Computed values

We ran PBEsol ΔSCF on r2SCAN+rVV10 geometries on a C atom (in C2H6N; bonded to 3 H and N; one of 2 alike) of the adsorbed product of the step SiMe3(NMe2) → SiMe3* + NMe2* on bare Cu(110) (coverage 0.93 per nm²) (remark: its lab check passed, but had no case like this; the product may have lower forms) and found that its C 1s core-level binding energy (CLBE, Fermi-level reference, aligned to one measured peak) is 284.86 eV. We ran rev-vdW-DF2 on the reaction TiCpCl3* + SiI3* → TiCpCl2* + SiClI3* on Si/Ti-terminated Ti5Si3(0001) (remark: this method missed its lab check; the program warned about an electronic state; the path may rise further; a much lower path may exist; only an estimate, as no saddle converged; further bonds break past the saddle) and found that its transition-state energy relative to the separately adsorbed reactants is 1.92 eV. When PF3(ads) on (Al,Rh)-terminated RhAl(110) with P preadsorbed at 7.9 nm⁻² (lateral cell area: 1.01 nm²) is calculated with optB88-vdW//rev-vdW-DF2 (remark: the same calculation in rev-vdW-DF2 missed its lab check on clean surfaces; the layer has a lower arrangement that the search missed; the search may have missed a lower arrangement of the layer; it binds differently on the clean surface), the weakening of adsorption relative to the clean surface (positive if weaker) is 1.22 eV. We ran r²SCAN on the Vac(Ga)-Zr(Ga) complex in β-Ga2O3 (ground-state configuration in each charge state) (remark: not checked against measurements) and found that its lowest of the three principal elastic dipole components, charge -2, Fermi level pinned to the VBM (positive = lattice dilation) is 3.1 eV, its second-largest principal value of the elastic dipole tensor P_ij at q = -2 with the Fermi level at the valence band edge (positive sign for expansion) is 8.9 eV and its elastic dipole tensor, max. principal value (q = -2, E_F at VBM, > 0 for expansion) is 19.0 eV. We ran PW6B95-D3(BJ)//ωB97X-D3(BJ) on the gas-phase reaction HfI4 + cyclo[OSiH2OSiH2OSiH2OSiH2] → Hf(OSiH2OSiH2OSiH2OSiH2I)I3 (second reactant: a molecular model of a siloxane ring of four Si; surface modeled: silica) (remark: not checked against measurements; the new group bends back onto the metal, which a surface may not allow) and found that its molar reaction enthalpy Δ_rH at T = 298 K is -33.2 kJ/mol. When an O atom (neighbours Ga at 1.82 Å (which has 3 O), Zn at 1.92 Å (4 O), Zn at 1.96 Å (4 O); 3.38 Å from the defect) at an O vacancy holding one H (charge 0; as H on metal; the missing O was bonded to 1 Ga and 2 Zn; nearest metals Zn at 1.7 Å, Ga at 1.9 Å, Zn at 2.3 Å, Zn at 3.2 Å and Zn at 3.4 Å) in amorphous Ga-Zn oxide (Ga:Zn = 1:2) is calculated with r²SCAN (remark: not checked against measurements; a learned potential made the glass; it may ionize in a larger cell; this form is never the stable one in HSE06), the ¹⁷O isotropic hyperfine coupling constant is -54.1 MHz, the ¹⁷O hyperfine principal value (smallest in magnitude) is -40.9 MHz, the intermediate-magnitude principal value of the ¹⁷O hyperfine tensor is -41.5 MHz and the ¹⁷O HFC tensor principal value of greatest magnitude is -80.0 MHz. We ran ωB97M-V/SMD//B3LYP-D4 on the aqueous cleavage of the Si-C bond of Si(OH)3-CH2Si(OH)3 (a cluster model of SiC or SiCO) by water (3 further explicit waters, in pure water, associative path) (remark: this method missed its lab check) and found that its ΔG of the reactant complex vs. separated reactants (25 °C) is 8.8 kJ/mol, its free energy ΔG of the reaction intermediate referenced to infinitely separated reactants (adduct, 25 °C) is 103.0 kJ/mol, its Gibbs energy at 25 °C of the second activated complex (Si–C bond scission and 3 hydrogen transfers) taking the separated reactants as zero is 171.9 kJ/mol and its G(product complex) − G(separated reactants) at 25 °C is -73.2 kJ/mol. When an O atom (bonded to 2 Si at 1.62 to 1.65 Å with an angle of 132°; 2.6 Å from the defect's centre; 6.3 Å into the amorphous SiO2 from the interface) at an O vacancy (charge 0; 4.9 Å into the amorphous SiO2 from the interface) in a stack of m-phase HfO2(001) on an amorphous SiO2 layer is calculated with HSE06 ΔSCF (remark: atoms' shifts narrowly missed their lab check; one small model of the interface; includes this model's interface dipole), the O 1s core-level shift relative to the mean binding energy inside the defect-free monoclinic HfO2 is 1.57 eV.